La4SiGe3 [Cm, #8]; r²SCAN; density 6.209 g cm⁻³; avg. NN distance r_NN 2.895 angstrom; unit-cell edge length a 9.253 angstrom; unit-cell parameter b 8.183 angstrom; lattice constant c 6.118 angstrom; angle β between the conventional lattice vectors a and c 112.2 °
WMo2Se4Te2 [P3m1, #156]; r2SCAN+rVV10; heat of formation -0.5 eV per atom
LaH2I [R-3m, #166]; rev-vdW-DF2 (remark: doubtful: two programs disagree under rev-vdW-DF2); directional harmonic mean hole mass ⟨1/m_h*⟩⁻¹ 1.759 m₀
HfWO5 [C2/m, #12]; PET-OMAD-S (machine-learned potential); volume per atom 14 A^3/atom
18R-ZnS [R3m, #160]; HSE; median optical transition energy 7.653 eV
ZrSeTe [P3m1, #156], -2.4% biaxial strain parallel to (0001); r2SCAN+rVV10; unit-cell edge length a 3.785 angstrom; lattice constant c 19.79 angstrom; density 6.040 g cm⁻³; avg. NN distance r_NN 2.772 angstrom; shortest Te–X distance (X in the first shell) 2.876 angstrom; distance from Te to its farthest first-shell neighbor 2.898 angstrom
Ag3HfRh8 [P3m1, #156]; LDA; mean density of states in a window of roughly ±0.4 eV centred on E_F 1.057 states/eV per atom
TiW2NiSi4 [Pm], -1.2% uniaxial strain along [010]; r2SCAN+rVV10; mean density of states in a window of roughly ±0.2 eV centred on E_F 0.602 states/eV per atom; energy relative to the unstrained structure 0.369 meV atom⁻¹; applied uniaxial stress (σ > 0 for tension) -0.727 GPa
half-Heusler TiPtSn [F-43m, #216]; MACE-MPA-0 (machine-learned potential); longitudinal acoustic velocity (polycrystalline average) 4.440 km/s; v_t (polycrystal) 2.204 km/s; Debye temperature Θ_D from the average sound velocity 270.7 K
C8H6N2O2Te4 [P-1, #2], under an applied pressure of 1.5 GPa; HISS (remark: doubtful); calculated E_g 0.2 eV
Ta2TiMo5 [I4/mmm, #139]; r2SCAN+SOC; mean density of states in a window of roughly ±0.2 eV centred on E_F 0.687 states/eV per atom
NiAg4Al5 [P3m1], -2% biaxial strain in the (0001) plane; PET-OMat-S (machine-learned potential); energy relative to the unstrained structure 5.755 meV atom⁻¹; mean in-plane stress (negative in compression) -2.991 GPa